Computed values

formula & space group & case & functional & N(E) within ~0.4 eV of E$_F$ [states/eV per atom] \\
\hline
ordered Hf$_{0.5}$Zr$_{0.5}$V$_2$ & F$\bar{4}$3m & neutral vanadium antisite on the zirconium site, calculated in a cell of 24 atoms & MS-B86bl & 1.883 \\
RuCo$_2$PtAl$_4$ & P4/mmm & - & r²SCAN & 0.335 \\
Au$_5$Cu$_2$ & C2/c & - & GAM & 0.296 \\
TiGa & P$\bar{1}$ & - & r²SCAN & 0.723 \\